Simulation summary

r2SCAN+rVV10 predicts that Fe at the Al position (Fe_{Al}) (11-fold site) in delta-Pd2Al3 (P-3m1) (1 of 18 replaced) has a substitution energy of 2.0 eV.
LDA gives Cu at the Zn position (Cu_{Zn}) in V2Ir3Zn (P4/mmm) (1 of 4 replaced) (remark: doubtful: it includes the strain energy of another functional's geometry) a substitution energy of 0.8 eV.
r2SCAN predicts that Zn at the Ga position (Zn_{Ga}) (next to 1 In, 1 S and 2 Se) in a sheet of InGa3Se3S (1 of 12 replaced) has a substitution energy of 0.7 eV.
LDA gives Sn at the In position (Sn_{In}) (site 1 of 3) in In3Ga3P2Sb4 (Cm) (1 of 9 replaced) (remark: doubtful: it includes the strain energy of another functional's geometry) a substitution energy of 0.3 eV.
PBEsol gives Ga at the Si position (Ga_{Si}) (6-fold site) in Nb10Si7 (P-31m) (1 of 14 replaced) a substitution energy of 1.0 eV.
r2SCAN predicts that Ag at the Mn position (Ag_{Mn}) in orthorhombic MnAl6 (1 of 6 replaced) has a substitution energy of 1.7 eV.
PBEsol gives Ga at the Sn position (Ga_{Sn}) (site 2 of 3) in Mg4Pd2Sn5 (P2/m) (1 of 15 replaced) (remark: doubtful) a substitution energy of 0.1 eV.
MS-PBEl predicts that Ge substituting for Mo in gamma-MoC (P-6m2) (1 in 18) (remark: doubtful: it includes the strain energy of another functional's geometry) has a substitution energy of 4.9 eV.
PET-OMat-S (machine-learned potential) gives Si substituting for Pd in L12 TiPd3 (Pm-3m) (1 in 24) a substitution energy of 0.9 eV.
PET-OMat-S (machine-learned potential) predicts that Ti at the Sc position (Ti_{Sc}) in ScCuGa2 (P4/mmm) (1 of 8 replaced) has a substitution energy of 0.2 eV.
optB88-vdW gives Bi substituting for Hf (site 2 of 3) in Hf3ZrS5Se3 (P3m1) (1 in 9) (remark: doubtful: it includes the strain energy of another functional's geometry) a substitution energy of 4.8 eV.
SCAN+rVV10 gives As at the P position (As_{P}) (next to 6 Hf and 3 Os) in HfOsP (P31m) (1 of 9 replaced) (remark: doubtful: it includes the strain energy of another functional's geometry) a substitution energy of 0.9 eV.
PBEsol gives Cd at the Ga position (Cd_{Ga}) (site 3 of 3) in Ga7P6As (R3) (1 of 14 replaced) a substitution energy of 1.5 eV.
PET-OMat-S (machine-learned potential) gives Zn at the Al position (Zn_{Al}) in Ni7Al (Fm-3m) (1 of 4 replaced) a substitution energy of 1.1 eV.
r2SCAN predicts that Pb at the Na position (Pb_{Na}) in Fr2NaAlCl6 (Fm-3m) (1 of 4 replaced) has a substitution energy of 4.2 eV.
r2SCAN predicts that Ni at the Mn position (Ni_{Mn}) in V3Mn2Fe (P4/mmm) (1 of 8 replaced) (remark: doubtful) has a substitution energy of 0.7 eV.
vdW-DF predicts that Fe at the Ni position (Fe_{Ni}) (site 2 of 7) in PdNi7Ge4 (Pm) (1 of 14 replaced) (remark: doubtful: it includes the strain energy of another functional's geometry) has a substitution energy of 0.6 eV.
HSE06 gives Ag at the Ta position (Ag_{Ta}) in ditantalum pentoxide (Ta2O5) (Cmmm) (1 of 8 replaced) (remark: doubtful: it includes the strain energy of another functional's geometry) a substitution energy of 16.0 eV.
r2SCAN predicts that Ge at the As position (Ge_{As}) in Cd3AsI3 (Pm) (1 of 4 replaced) has a substitution energy of 1.8 eV.
r2SCAN predicts that Ga at the Si position (Ga_{Si}) in distrontium silicate (Sr2SiO4) (Fddd) (1 of 6 replaced) has a substitution energy of 6.2 eV.
r2SCAN+D3(BJ) gives Ge substituting for N in SrNbNO2 (Ima2) (1 in 6) a substitution energy of 5.7 eV.
r2SCAN gives N at the O position (N_{O}) (next to 1 Ga and 2 Ta) in gallium orthotantalate (GaTaO4) (Cmmm) (1 of 16 replaced) a substitution energy of 4.9 eV.
MACE-MPA-0 (machine-learned potential) predicts that S substituting for P (site 4 of 6) in GaAl2P3 (Pm) (1 in 12) has a substitution energy of -0.2 eV.
r2SCAN+rVV10 gives Ga at the Ge position (Ga_{Ge}) in NiIn2GeO6 (R3) (1 of 4 replaced) (remark: doubtful: it includes the strain energy of another functional's geometry) a substitution energy of 0.6 eV.
TM gives I substituting for Te (site 2 of 3) in Sb4Te3 (C2/m) (1 in 18) (remark: doubtful: it includes the strain energy of another functional's geometry) a substitution energy of 0.0 eV.
SevenNet-l3i5 (machine-learned potential) predicts that Al at the Fe position (Al_{Fe}) in MnFe (P-6m2) (1 of 18 replaced) has a substitution energy of -0.6 eV.
HSE06 predicts that Mn at the Ni position (Mn_{Ni}) (next to 6 Fe and 6 Ni) in Fe2Ni7 (P-31m) (1 of 21 replaced) (remark: doubtful: the cells may be in different spin or electronic states, so their differences needn't come from the stated change) has a substitution energy of 0.5 eV.
PBEsol gives Ru at the Ti position (Ru_{Ti}) in B1 titanium(IV) carbide (1 of 16 replaced) a substitution energy of 3.3 eV.
r2SCAN+SOC gives In at the Zn position (In_{Zn}) in Zr2Cu2Zn (P4/mbm) (1 of 6 replaced) (remark: doubtful: it includes the strain energy of another functional's geometry) a substitution energy of -0.7 eV.
HSE06 gives Lu substituting for Y (next to 1 As, 2 P and 3 Te) in Y8AsP3Te4 (R-3m) (1 in 16) a substitution energy of 0.4 eV.
OFR2 gives Ge at the Al position (Ge_{Al}) in CaNbIr2Al (I-4m2) (1 of 5 replaced) (remark: doubtful: it includes the strain energy of another functional's geometry) a substitution energy of 0.6 eV.
PBEsol gives Ni at the Si position (Ni_{Si}) in Mn2CoSi (Pmmm) (1 of 8 replaced) a substitution energy of 2.1 eV.